DFT results

W3Zr/amorphous ZrO2; r²SCAN with HSE06 band edges (remark: a learned potential made the glass; doubtful); hole barrier: 4.127 eV